{"formula": "α-cristobalite SiO2(101) with 4.9 single silanols per nm²", "case": "reaction O-H* + Mn(iPr-amd)2 → O-Mn(iPr-amd)* + HiPr-amd (first ligand exchange; iPr-amd = N,N'-diisopropylacetamidinato), 1.63 nm² cell", "xc": "ωB97M-V//r²SCAN+rVV10", "remark": "r2SCAN+rVV10 missed its lab check on barriers; a lower path may exist; a second program differs on some of this step's energies", "activation energy from the adsorbed state [eV]": 0.18, "apparent activation energy (TS relative to the separated reactants) [eV]": -1.15, "reverse barrier from the adsorbed products [eV]": 0.67, "overall kinetic barrier for reaction and desorption (largest cumulative climb between any state and a later one) [eV]": 0.94}